Calculated properties

When calcium at the hafnium position neighboring sulfur at the oxygen position (CaHf–SO) in baddeleyite-type hafnium oxide (charge -1, spin 1/2, on the O site with 3 Hf at a mean 2.08 Å, about C1 symmetry, nucleus: Hf with 7 O at 2.05 to 2.25 Å and 1 S at 2.75 Å, 2.75 Å from the atom with the most spin) is calculated with PBEsol on HSE06 geometries (remark: this charge is never the stable one), the net spin on the atom (in its Voronoi cell) is -0.004 electrons. We ran r2SCAN on a Ga atom (bonded to 5 O; 3.96 Å from the defect) at an O vacancy holding two H (charge 0; as two H on metals; the missing O was bonded to 3 Ga; nearest metals Ga at 1.9 Å, Ga at 2.3 Å, Ga at 2.7 Å, Ga at 3.0 Å and Ga at 3.3 Å) in amorphous ternary oxide containing indium and gallium in a mole ratio of 1 to 2 (remark: not checked against measurements; a learned potential made the glass; includes a lasting rearrangement of the glass; with the core hole its sign may differ) and found that its initial-state Ga 1s binding-energy shift (relative to its element's mean in the defect-free film) is -0.01 eV and its initial-state Ga 1s binding-energy shift (relative to the same atom without the defect) is -0.04 eV. When the initial complex formed between W(OH)3Br2 and H2O in the gas phase before protolytic cleavage to W(OH)4Br and HBr (S = 1/2) is calculated with ωB97X-D3(BJ), the W-Br distance (bond that the reaction breaks) is 2.47 Å, the W-Br Mayer bond order (bond that the reaction breaks) is 0.95, the H-O distance (bond that the reaction breaks) is 0.97 Å, the H-O Mayer bond order (bond that the reaction breaks) is 0.94, the W-O distance (bond that the reaction forms) is 2.33 Å and the W-O Mayer bond order (bond that the reaction forms) is 0.34. When a silver interstitial (Ag$_{\mathrm{i}}$) in gallium nitride (charge +1) is calculated with r2SCAN, the Bader charge of Ga (one atom 1.1 Å from the defect's centre) is 1.54 e, the Bader charge of N (mean over 2 atoms 1.9 Å from the defect's centre) is -1.57 e, the Bader charge of N (one atom 2.4 Å from the defect's centre) is -1.60 e, the Bader charge of N (one atom 2.7 Å from the defect's centre) is -1.53 e, the Bader charge of Ga (mean over 2 atoms 3.0 Å from the defect's centre) is 1.60 e and the Bader charge of N (one atom 3.1 Å from the defect's centre) is -1.67 e. When a free-standing (110) slab of tetragonal (P42/nmc) Hf$_{0.5}$Zr$_{0.5}$O$_{2}$ with 6 cation layers (indexed on a 3.6 × 3.6 × 5.2 Å cell, Hf and Zr in alternate planes, with 1 × (3 O replaced by 2 N) on each face per 26 Å² cell) is calculated with HSE06 on r²SCAN+rVV10 geometries (remark: not checked against measurements; it may have no barrier to the lower form; only metastable; the k-mesh can miss a band edge), the electron affinity (from the bulk band edge, face with the higher vacuum level) is 3.17 eV and the electron affinity (from the bulk band edge, face with the lower vacuum level) is 1.43 eV. When magnesium atoms randomly occupying aluminum lattice sites in nickel monoaluminide (space group Pm$\bar{3}$m) (11.8 per 100 lattice sites, or 24% of the Al sites) is calculated with r²SCAN on PBEsol geometries, the density of states at the Fermi level is 0.46 states/(eV atom). When a C atom (in C2H6O2Sb; bonded to 2 H, O and C) of the adsorbed product of the step O-Sb(OEt)2* + H2O → O-Sb(OH)(OEt)* + EtOH (earlier: Sb(OEt)3 binds at O-H and loses OEt as EtOH) on α-cristobalite SiO2(101) with 4.9 single silanols per nm² (coverage 0.61 per nm²) is calculated with r²SCAN ΔSCF on r²SCAN+rVV10 geometries (remark: not checked against measurements; the product may have lower forms; less sure, as electrons probably drifted into a level that the hole pulls down), the core-level C 1s binding-energy shift (relative to C bonded to 2 H, O and C in gaseous Sb(OEt)3) is 0.53 eV and the final-state (screening) part of the C 1s shift (relative to C bonded to 2 H, O and C in gaseous Sb(OEt)3) is -0.43 eV. When antipolar orthorhombic (Pbca) Hf0.25Zr0.75O2 with Ga on 12.5% of the cation sites and compensating vacancies on 3.12% of the O sites (stress-free, one quasi-random Zr21Hf7Ga4O62 cell) is calculated with LDA (remark: not checked against measurements; the polar phase is strongly distorted), the energy relative to the polar Pca21 phase is 12.6 meV per formula unit. When Al(N(CH3)3) adsorbed on Al-terminated D023-ZrAl3(110) is calculated with optB88-vdW//rev-vdW-DF2 (remark: the same calculation in rev-vdW-DF2 missed its lab check), the formation energy (against Al(s), CH4(g), NH3(g) and H2(g)) is 1.76 eV. We ran PBEsol on Ce on In's site in ZnInGaO4 (space group R3m) (ordered model, charge +1) (remark: its small supercell probably lowers the symmetry) and found that its on-site force constant of Ce (softest direction) is 11.4 eV/Å², its on-site force constant of Ce (intermediate direction) is 20.7 eV/Å² and its on-site force constant of Ce (stiffest direction) is 20.7 eV/Å². We ran HSE06 on r²SCAN geometries on an O atom (bonded to 3 In; 2.67 Å from the defect) at interstitial H (charge -1; as H on metal; nearest metals In at 1.8 Å, In at 1.9 Å, Zn at 2.9 Å, In at 3.0 Å and In at 3.2 Å) in amorphous In-Zn oxide (In:Zn = 2:1) (remark: such values missed their lab check; a learned potential made the glass; usually not the lowest form at this charge) and found that its quadrupole coupling C_Q of ¹⁷O is 4.82 MHz. We ran HSE06 on fluorine at the oxygen position neighboring niobium at the zirconium position (FO–NbZr) in baddeleyite (zirconia) (charge +1, spin 1/2, on the O site with 3 Zr at a mean 2.09 Å, about C1 symmetry, nucleus: Zr with 7 O at 2.05 to 2.29 Å, 3.37 Å from the atom with the most spin) (remark: not checked against measurements) and found that its quadrupole coupling eQVzz/h of ⁹¹Zr is -25.8 MHz and its field-gradient asymmetry η is 0.07. When an O atom (bonded to 1 In and 2 Ga; 3.29 Å from the defect) at an O vacancy with one H 2.5 Å away (charge -1; as H on metal; the missing O was bonded to 2 In, 1 Ga and 1 Zn; the metals nearest to the vacant site are In at 1.6 Å, Ga at 1.7 Å, Zn at 2.3 Å, In at 2.6 Å and In at 3.5 Å) in amorphous In-Ga-Zn-O (In:Ga:Zn = 2:3:1) is calculated with HSE06 on r²SCAN geometries (remark: such values missed their lab check; a learned potential made the glass; metals trap two of the electrons, and in HSE06 such forms are almost never as stable as charge +1), the quadrupole coupling C_Q of ¹⁷O is 5.04 MHz. We ran rev-vdW-DF2 on WCl$_{6}$ adsorbed on (112)-oriented, Si-terminated tetragonal WSi$_{2}$ after prior adsorption of 7.2 H atoms/nm² (1.24 nm² cell) (remark: this method missed its lab check on clean surfaces; the layer rearranges into a higher form than its reference, and a lower one may exist; a ligand has nearly left the adsorbed molecule) and found that its adsorption energy (negative if bound) is -1.91 eV. When an ordered monolayer of the sulfonic acid C12H26O3S (R-SO3H → RSO3* + H*, R = dodecyl, H* on a surface anion) on uncovered (110) surface of GeO$_{2}$ with the rutile structure (2.8 molecules per nm², 1 per cell) is calculated with r²SCAN+rVV10 on rev-vdW-DF2 geometries (remark: this kind of calculation missed its lab check; sensitive to the slab's thickness; such changes were mostly too negative), the change in work function on coating (the step in the vacuum level, with no band bending) is -2.19 eV. When an O atom (in CH3O; bonded to C, and to Ti of the surface; accepting an H bond from O) of the adsorbed product of the step OH* + MeOH → OMe* + H2O on TiO$_{2}$(001) (anatase, hydroxylated, terminal OH at 4.7 nm⁻²) (coverage 0.78 per nm²) is calculated with r²SCAN ΔSCF on r²SCAN+rVV10 geometries (remark: not checked against measurements; the real surface's full reconstruction is left out; the product may have lower forms), the core-level O 1s binding-energy shift (relative to O bonded to H and C in gaseous MeOH) is -2.13 eV, the initial-state part of the O 1s shift (relative to O bonded to H and C in gaseous MeOH) is 1.12 eV and the final-state (screening) part of the O 1s shift (relative to O bonded to H and C in gaseous MeOH) is -3.25 eV. When the reaction SiH3SiH* → SiH3* + SiH* on Si/Ti-terminated Ti5Si3(0001) is calculated with harmonic transition-state theory on optB88-vdW//rev-vdW-DF2 (remark: the same calculation in rev-vdW-DF2 missed its lab check on barriers; the program warned about an electronic state; an earlier saddle may be higher), the log10 of the forward rate constant in s⁻¹ (200 °C) is 9.1, the log10 of the forward rate constant in s⁻¹ (300 °C) is 9.6, the log10 of the forward rate constant in s⁻¹ (400 °C) is 10.0 and the log10 of the backward rate constant in s⁻¹ (300 °C, per site at unit coverages) is 0.7. We ran r²SCAN+rVV10//rev-vdW-DF2 on the reaction MoH2Cp2* → MoH2(Cp)* + (Cp)* on Si-terminated Mo5Si3(110) (remark: the same calculation in rev-vdW-DF2 missed its lab check; the saddle has no imaginary mode on a rigid slab; DFT didn't follow the whole path) and found that its activation barrier from the adsorbed reactant is 0.36 eV and its energy of the transition state relative to the gas-phase reactant is -1.34 eV. We ran PBEsol on HSE06 geometries on Mn on a lattice site in diamond (carbon) (charge 0, spin 1/2, about D2d symmetry, nucleus: C with 3 C at 1.51 Å and 1 Mn at 1.76 Å, 1.76 Å from the atom with the most spin, mean of 4 alike) and found that its isotropic ¹³C hyperfine coupling a is -15.5 MHz, its axial ¹³C hyperfine coupling b (A∥ = a + 2b) is -0.33 MHz and its net spin on the atom (in its Voronoi cell) is -0.012 electrons. We ran r²SCAN + transition-state theory on amorphous tin zinc oxide (Sn:Zn = 1:1 in atomic ratio) with interstitial hydrogen (mean over sites) (remark: a learned potential made the glass; not checked against measurements; in r2SCAN it would probably ionise first at some sites) and found that its log10 of the lowest-barrier hop's rate per second (charge -1, H moves among the metals, at 100 °C) is 1.1, its log10 of the lowest-barrier hop's rate per second (charge -1, H moves among the metals, at 250 °C) is 4.5 and its log10 of the lowest-barrier hop's rate per second (charge -1, H moves among the metals, at 400 °C) is 6.4. We ran optB88-vdW//rev-vdW-DF2 on the elementary step Rh(1,5-cyclooctadiene)(cyclopentadienyl)* + O* → Rh(cyclo[CH$_{2}$CH$_{2}$CHCHCH$_{2}$CHCHCH])(cyclopentadienyl)* + OH* over Rh(100) (cod: 1,5-cyclooctadiene) (remark: this method puts whole depositions too far uphill; an adsorbate's ring lies on the surface, and has nearly left its metal) and found that its reaction energy (each species adsorbed separately) is -1.63 eV. When Ni on Al's site in wurtzite AlN (space group P63mc) (charge -2, spin 1/2, about Cs symmetry, nucleus: Al with 4 N at 1.82 to 1.91 Å, 3.17 Å from the atom with the most spin) is calculated with HSE06, the quadrupole coupling eQVzz/h of ²⁷Al is -6.12 MHz, the field-gradient asymmetry η is 0.18 and the net spin on the atom (in its Voronoi cell) is 0.001 electrons. When the gas-phase ion-pair formation e⁻ + Te(NEt2)(OH) → Te(NEt2)⁺ + OH⁻ + e⁻ is calculated with ωB97M-V//ωB97X-D3(BJ) (remark: not checked against measurements; a ground state's spin is unsure; spin-contaminated), the thermochemical threshold energy at 0 K is 8.33 eV. When He$_{\mathrm{i}}$ diffusion in titanium aluminide (space group P4/mmm) (at the highest saddle for diffusion in three dimensions, He next to 1 Ti and 2 Al) is calculated with r2SCAN (remark: run without spin, though r2SCAN would give the crystal moments), the Bader charge of He is -0.22 e and the Bader volume of He is 4.6 Å³. When Al at the symmetric Σ5 (310)[001] tilt GB in W (bcc) (substituting for W, 1.26 solute atoms per nm²) is calculated with r2SCAN, the shortest Al-W distance is 2.59 Å, the Bader charge of the Al solute is 1.58 e and the expansion normal to the boundary, relative to the clean one is -0.01 Å. When the band of the symmetric N-H stretch of weakly hydrogen-bonded NH2 bonded to Si (one mode per cell) at the reacting site before the step N-H* + HfCl4 → N-HfCl3* + HCl on a-Si$_{3}$N$_{4}$ with NH$_{2}$ and NH surface densities of 4.3 and 4.3 nm⁻² (1.2 nm² cell) is calculated with PBEsol (remark: one small patch, and a learned potential made the glass), the mean length of the stretching bonds is 1.030 Å. When the reaction Si(CH3)2(N(C(CH3)(NCH(CH3)2))(CH(CH3)2))* → Si(CH3)(N(C(CH3)(NCH(CH3)2))(CH(CH3)2))* + CH3* on Co(0001) is calculated with r²SCAN+rVV10//rev-vdW-DF2 (remark: not checked against measurements), the reaction energy (each species adsorbed separately) is -0.16 eV. We ran DD-RSH-CAM on strontium at the boron position (SrB) in zincblende boron phosphide (remark: this method missed its lab check) and found that its highest stable charge is 1 e and its lowest stable charge is -1 e. We ran r²SCAN-D4/SMD//B3LYP-D4 on aqueous H$_{2}$O$_{2}$/HF oxidation of the Si-H bond, with Si(SiH$_{3}$)F$_{2}$-H as a cluster model of silicon (3 further explicit waters, etchant at 1 mol/L, its parts already together, multistep oxidation) (remark: this method missed its lab check; the change with temperature is unreliable) and found that its log10 of the Eyring rate per bond in s⁻¹ (80 °C, 1 mol/L of preassociated etchant) is 5.6. When an added Al atom (bonded to 1 O at 1.81 Å and 3 N at 1.84 to 1.93 Å; 0.3 Å outside the electrode's outer plane) at Al on Ta's site (0.3 Å outside the electrode's outer plane) in a stack of monoclinic HfO$_{2}$(001) film with TaN(001) top and bottom electrodes is calculated with LAK ΔSCF on r²SCAN geometries (remark: atoms' shifts narrowly missed their lab check; one small model of the interface; the stack has a lower, rebuilt form; includes a wider rearrangement of the stack; the oxide's binding energies are probably too high), the core-level Al 2p binding energy (from the Fermi level, calibrated to one measured line) is 74.23 eV. We ran rev-vdW-DF2//r²SCAN+rVV10 on the ligand transfer F* + SiCl4 → Cl* + SiFCl3, which hands Cl to a top Al atom (originally bonded to 5 F; already with 1 Cl in place of as many F) on 5-fold site of α-AlF$_{3}$(01$\bar{1}$2) (1.92 nm² cell) (remark: not checked against measurements; other bonds change too) and found that its reaction energy (from the separated reactants to the adsorbed products, before desorption) is -0.02 eV. We ran r2SCAN on substitutional W on Ni sites at the (101) twin boundary of MnP-type NiSi (one solute atom per 1.01 nm²) (remark: not checked against measurements) and found that its segregation energy from a substitutional site in bulk NiSi (negative if bound) (most stable site) is -0.21 eV.